Computed values

Crystal	Space group	Case	Method	Result
monoclinic Na<sub>2</sub>CoAlO<sub>4</sub>	C2/m, #12	-2.4% uniaxial strain along [001]	PBEsol	longest distance from Co to its first shell of neighbours 1.934 Å; mean transverse strain 0.525 %
orthorhombic Ru<sub>3</sub>Co	Imm2, #44	+1.5% uniaxial strain along [010]	PBEsol	longest distance from Co to its first shell of neighbours 2.653 Å; mean transverse strain -0.335 %
orthorhombic Fe<sub>2</sub>CoPt	Pmm2, #25	-0.8% biaxial strain in the (001) plane	PBE	longest distance from Co to its first shell of neighbours 3.028 Å
orthorhombic Co<sub>4</sub>Pt<sub>3</sub>Pd	Pmmm, #47	at 4 GPa	PBEsol	longest distance from Co to its first shell of neighbours 2.646 Å; change in volume -1.586 %